First-principles data

r2SCAN gives a vacant O site next to a Ga dopant on an Al site in alpha-Al₂O₃ (R3̄c, #167) (charge +2) a mean QTAIM charge q(O) of 4 atoms 2.0 Å from the centre of the defect of -1.58 e, a q_Bader(Al) for one atom 2.3 Å from the defect center of 2.50 e, a q_Bader(Al) for one atom 2.5 Å from the defect center of 2.49 e, a q_Bader(O) for one atom 2.8 Å from the defect center of -1.68 e, a q_Bader(O) for one atom 2.9 Å from the defect center of -1.55 e and a q_Bader(Al) for one atom 3.0 Å from the defect center of 2.49 e.

r2SCAN on r2SCAN+rVV10 geometries predicts that an O atom (in a molecule with no bond to the surface; bonded to C; one of 6 alike) of intact adsorbed dicobalt hexacarbonyl tert-butylacetylene on a-SiO₂ with OH coverage of 4.1 nm⁻² (coverage 0.69 per nm²) (remark: one small patch, and a learned potential made the glass; the surface is metastable, as it has a lower form) has an initial-state Bader charge of O (no core hole) of -1.14 e, a final-state partial charge on O from Bader analysis, including the charge of the core hole of -0.68 e, an adsorbate's uptake of Bader electrons in response to core ionisation (overstates the charge transfer) of 0.05 and a spread of the O 1s initial-state shifts across like atoms (highest minus lowest) of 0.26 eV.

r2SCAN gives the O self-interstitial next to H in an interstitial position in monoclinic HfO₂ (P2₁/c, #14) (charge -1, atom: O with 3 Hf at 2.08 to 2.11 Å and 3 O at 2.29 to 2.61 Å, 2.3 Å from the defect) a ground-state partial charge on oxygen from Bader analysis of -1.27 e and a Bader charge difference Δq of O (defective minus pristine crystal) of 0.02 e.